Calculated properties

1. a-SiO2 slab with 4.1 surface OH per nm², reaction [C5H9O2]* + Ru(tmm)(CO)3 → [C5H9O2]Ru(tmm)(CO)2* + CO (Ru(tmm)(CO)3 = tricarbonyl(trimethylenemethane)ruthenium) at a full inhibitor layer of pivalic acid (bound by tBuCOOH + OH* → C5H9O2* + H2O; 2.8 per nm²), less one molecule per cell,, 1.45 nm² periodic slab model: r²SCAN+rVV10 (remark: not checked against measurements; an unconfirmed saddle; one patch of a glass that a learned potential made; the slab has a lower form) apparent barrier (transition state vs. separated reactants) 1.12 eV, activation energy Ea referenced to the adsorbed state 1.84 eV
2. CHCHCCH* → C2H2* + CHC* on Mo(110): harmonic transition-state theory on rev-vdW-DF2 (remark: this method missed its lab check on barriers) log10 of the rate constant of the forward reaction in s⁻¹ at 200 °C 8.9, log10 of the rate constant of the forward reaction in s⁻¹ at 300 °C 9.6, log10 of the rate constant of the forward reaction in s⁻¹ at 400 °C 10.1, log₁₀(k_−1/s⁻¹), reverse step, per site with θ = 1 for each reacting adsorbate, T = 300 °C 1.0
3. β-Si3N4(0001) functionalized with NH2 at 6.0/nm² and NH at 6.0/nm², band of the C-H stretch of CH3 bonded to N (the lower in wavenumber of 2 such; 2 modes per cell) at the reacting site after the step N-H* + SiMe2(NMe2)2 → N-SiMe2(NMe2)* + HNMe2, slab model with a cell area of 1.5 nm²: r²SCAN+rVV10 (remark: the product may have lower forms) average bond length for the stretching mode 1.103 Å, Cartesian IFC between the bonded atoms in the bond direction 26.8 eV/Å²
4. Ce-doped polar orthorhombic Hf0.5Zr0.5O2 (Pca2₁) with Ce on 12.5% of cation sites, (001) epitaxial film, +2% biaxial strain, alloy modeled by one Hf14Zr14Ce4O64 SQS: r²SCAN+rVV10 (remark: not checked against measurements) calculated electronic band gap (counting any defect levels) 2.20 eV